[DFT-r2SCAN] shirokshinite (K0.5Na0.5MgSi2O5F): density = 2.90 g/cm3, energy above the convex hull of competing phases = -30 meV atom⁻¹, atomization energy per atom = 5.79 eV atom⁻¹